DFT results

1. Hf_Al at the 180° domain wall parallel to (10-10) in hexagonal wurtzite AlN, the zigzag inversion boundary IDB*, charge +1, one defect per 185 Å² of wall, wall moving held flat: PBEsol on r2SCAN+rVV10 geometries (remark: not checked against measurements) barrier for the same area of wall without the defect 5.594 eV